Calculated properties

Crystal  Space group  System  Functional  Wavenumber of the lowest-lying optical phonon at the Brillouin zone centre (negative if imaginary) [cm^-1]
tetragonal MgCoGe  P4/nmm, no. 129  +0.75% biaxial strain in the (001) plane  PBEsol  141.1